Calculated properties

Task: estimate the LDA result for an isolated sheet of Hf$_{2}$TaSe$_{3}$Te$_{3}$ (Cm, No. 8) (1L nanosheet).
Answer: density of states within about 0.2 eV of the Fermi level 0.416 states/eV per atom

Task: estimate the PET-MAD-S 1.6 (machine-learned potential) result for Ta8RuAlC6 (P-6m2).
Answer: energy of formation -0.7 eV/atom

Q: What does AM05 give for AuCuAg$_{2}$ (P4/mmm, No. 123) (remark: doubtful: it includes the strain energy of another functional's geometry)?
A: The energy of mixing from AuCu3 and AuAg3 in the Pm-3m structure is 53.34 meV/atom.

Task: estimate the HSE06 result for a (1 1 0) slab of Zr$_{2}$MnRh (P4/mmm, No. 123) (9.0-Å-thick slab) (remark: doubtful).
Answer: work function 3.9 eV